formula, method, Poisson's ratio (Hill average), longitudinal speed of sound in a polycrystal [km/s], transverse speed of sound in a polycrystal [km/s], elastic Debye temperature [K], experiment
B1 PbSe, GGA-PBE, 0.256, 3.245, 1.859, 197.8, "Poisson's ratio 0.28, longitudinal speed of sound 3220 m/s (NaCl type), transverse speed of sound 1760 m/s (NaCl type), Debye temperature 138 K (200 K, calorimetric)"